[r2SCAN] Zn2SnSiAs4 [I-42m], 600 K: κ_ph ∥ a = 8.1 W/m-K, κ_L along b = 8.1 W/m-K, c-axis lattice thermal conductivity = 6.6 W/m-K
[r2SCAN] CdBe2Se3 [Fdd2], at 300 K: median mean free path of heat carriers = 210 nm, median group velocity of heat-carrying phonons = 2.3 km/s, median τ_ph (heat carriers) = 71 ps
[r²SCAN+U] Co(BF4)F [C2/c]: specific heat at constant volume at 298 K = 0.763 kJ/(kg K)
[r2SCAN] NaIO2F2 [Cmcm]: maximum phonon wavenumber = 884 cm⁻¹, highest zone-center longitudinal optical phonon frequency = 884 cm⁻¹, DOS-weighted average phonon frequency ω_av = 287 cm⁻¹, Debye temp. (from avg. phonon frequency) = 551 K, maximum phonon gap width Δω_max = 263 cm⁻¹, ZPE = 53.4 meV per atom
[r2SCAN] ZnSnAsP [Cc]: conduction-band Fröhlich electron–phonon coupling constant = 0.065, conduction-band polaron binding energy = 2.3 meV, e⁻ polaron eff. mass = 0.062 m_e, hole Fröhlich parameter α_h = 0.158, polaron binding energy for holes = 5.6 meV, effective LO phonon energy ħω_LO = 36 meV
[r2SCAN] AgV2O6 [P-1], 600 K: median velocity of phonons carrying heat along the worst-conducting direction = 1.5 km/s, median lifetime of heat-carrying phonons along the direction of lowest thermal conductivity = 1.4 ps
[r2SCAN] cotunnite-type SrH2 [Pnma]: ν of the strongest IR band = 571 cm⁻¹, integrated molar absorption coefficient of the strongest IR band = 1577 km/mol, combined IR intensity of all vibrational modes = 5976 km/mol, maximum polar-mode LO frequency ω_LO = 1118 cm⁻¹
[r2SCAN] hexagonal dilithium peroxide: mean α_L (100 K) = 9.0 ppm/K, mean α_L (200 K) = 21.0 ppm/K, mean α_L (300 K) = 26.0 ppm/K, mean α_L (400 K) = 29.0 ppm/K, mean α_L (500 K) = 30.0 ppm/K
[r2SCAN] CuScF5 [C2/c]: rms vibrational amplitude of copper along a single axis at T = 298 K = 0.089 Å, rms vibrational amplitude of scandium along a single axis at T = 298 K = 0.076 Å, rms vibrational amplitude of fluorine along a single axis at T = 298 K = 0.122 Å
[r²SCAN+rVV10] AuSe2O5 [C2/c]: rms displacement of O along the a axis at 298 K = 0.123 Å, rms vibrational amplitude of O in the b direction at 298 K = 0.126 Å, u_rms of O along c at 298 K = 0.135 Å
[HSE06 + SOC] LaPdScSe3 [P2_1/m]: undoped σ/τ along the least conducting axis at 300 K = 0.0059 ×10¹⁸ per Ω m s, undoped σ/τ along the least conducting axis at 600 K = 0.10 ×10¹⁸ per Ω m s, undoped σ/τ along the least conducting axis at 900 K = 0.30 ×10¹⁸ per Ω m s
[r²SCAN+rVV10] Gd2NBr3 [P-1], 300 K: phonon frequency at 50% of cumulative κ_lat (grain size 100 nm) = 31 cm⁻¹, phonon frequency at 90% of cumulative κ_lat (grain size 100 nm) = 450 cm⁻¹
[r²SCAN + SOC] YAgSi [P-62m], n-type conduction (remark: The undoped crystal's own electrons and holes change the coefficient by 10 μV/K or more up to 10²⁰ per cm³ at 300 K, up to 10²¹ at 600 K and up to 10²¹ at 900 K, and the second set's often at heavier doping and lower temperature too. Those values hang on the overlap, and on giving electrons and holes the same relaxation time. r2SCAN can close a real gap. HSE06 gives these bands no gap): S at carrier concentration 1e+18 cm⁻³ and T = 600 K = -15 uV/K, S at carrier concentration 1e+19 cm⁻³ and T = 600 K = -15 uV/K, S at carrier concentration 1e+20 cm⁻³ and T = 600 K = -20 uV/K, S at carrier concentration 1e+21 cm⁻³ and T = 600 K = -31 uV/K
[r2SCAN] Heusler Ru2TiGa [Fm-3m]: (1/ρ)(dρ/dT) at 300 K = 0.37 % per K, ρ(77 K) = 3.2 μΩ cm, electrical resistivity ρ at 300 K of a 8 nm wire oriented along the most favourable of the three axes = 37 μΩ cm, current-weighted electron mean free path at 300 K = 4.1 nm, Drude lifetime τ_D at T = 300 K = 9.1 fs, electronic thermal conductivity from the Wiedemann–Franz law at 300 K = 29 W/m-K
[r²SCAN+rVV10] Sr2OTe [P4/nmm], 300 K: cubic anharmonic force as a percentage of the harmonic force at classical thermal displacements = 18, percent 4-phonon contribution to τ⁻¹ of heat-carrying phonons = 14, off-diagonal contribution to lattice thermal conductivity in percent = 3
[r²SCAN+U] MgFeIrO6 [P-31c], 600 K (remark: metallic, and in good metals electrons carry most of the heat; the lattice part leaves out scattering by electrons, so may be too high): intragrain lattice thermal conductivity along a for a grain size of 100 nm = 2.4 W/m-K, lattice contribution to the thermal conductivity along b within one grain of size 100 nm = 2.4 W/m-K, lattice thermal conductivity along the c axis within a single 100 nm grain = 2.2 W/m-K